Computed values

A (11-20) slab of rhombohedral FePt2Ni4 (R-3m, No. 166) (5.3-Å-thick slab) was studied in GGA-PBE, where its density of states within about 0.2 eV of the Fermi level equals 1.653 states/eV per atom, its spin polarisation near the Fermi level equals -74.60 % and its largest spin moment on one atom equals 3.134 μB.
The (100) surface of NaFeAs (P4/nmm) (9.7 Å film) was studied in GGA-PBE (remark: doubtful), where its density of states within about 0.2 eV of the Fermi level equals 0.881 states/eV per atom.
The (111) surface of Cs2SnI6 (Fm-3m) (13.3 Å film) was studied in r²SCAN, where its electron affinity equals 5.30 eV.
A15 V3Si (Pm-3n, No. 223) was studied in r²SCAN, where its density of states within about 0.4 eV of the Fermi level equals 1.186 states/eV per atom.